* interstitial-type H defect near the boundary of non-crystalline Al2O3 on non-crystalline InGa3Zn2O8, 5.5 Å into the amorphous InGa3Zn2O8 from interface 2, bonded to 1 O at charge +1, bonded to 2 Ga at charge -1: HSE (remark: one site in one model; one charge is only metastable; this method missed its lab check) thermodynamic transition level ε(+1/0) relative to the valence band maximum of amorphous InGa3Zn2O8 5.68 eV, Ec − E(+1/0), amorphous InGa3Zn2O8 -2.82 eV, thermodynamic transition level ε(+1/0) relative to the valence band maximum of amorphous Al2O3 5.28 eV, Ec − E(+1/0), amorphous Al2O3 0.16 eV
* V_O with added N near the a-HfO2/a-InGa3Zn2O8 interface, 1.0 Å into the amorphous HfO2 from interface 1: HISS (remark: one site in one model; a metastable level in HSE06; includes a wider rearrangement of the stack; the same calculation in HSE06 missed its lab check) thermodynamic transition level ε(+3/+2) relative to the valence band maximum of amorphous InGa3Zn2O8 3.33 eV, thermodynamic transition level ε(+2/+1) relative to the valence band maximum of amorphous InGa3Zn2O8 3.01 eV, thermodynamic transition level ε(+1/0) relative to the valence band maximum of amorphous InGa3Zn2O8 2.90 eV